First-principles data

r²SCAN+rVV10 gives substitutionally doped 2H-MoSe2 (P63/mmc, V on Mo, site fraction 12.5%, N_V = 2.0×10²¹ cm⁻³) (bulk layered crystal, periodic array of neutral dopants, at the undoped r2SCAN+rVV10 lattice, site symmetry -6m2) (remark: not checked against measurements) an average first-shell distance around vanadium of 2.480 Å, a V offset from the regular lattice position of 0.00 Å, a total magnetic moment per dopant of 0.61 μB and a mean radius R1 of the replaced atom's first coordination shell in the dopant-free host of 2.530 Å. r²SCAN+rVV10 predicts that 2H-WSe2:V (P63/mmc, [V] = 5.0×10²⁰ cm⁻³, 3.12% of W sites) (bulk layered crystal, periodic array of neutral dopants, at the undoped r2SCAN+rVV10 lattice, site symmetry -6m2) (remark: not checked against measurements) has an average first-shell distance around vanadium of 2.482 Å, a V offset from the regular lattice position of 0.00 Å and a mean radius R1 of the replaced atom's first coordination shell in the dopant-free host of 2.533 Å.